Calculated properties

parallel-aligned GaS homobilayer halfway along the AbbA BccB to AbbA CaaC switching pathway, anions in capital letters, lowest plane first, gate-doped equally from both sides, carrier distribution at 300 K, atoms not allowed to move / LDA (remark: not checked against measurements) / electronic free energy relative to AbbA BccB stacking with 3×10¹³ electrons per cm²: 13.37 meV per unit cell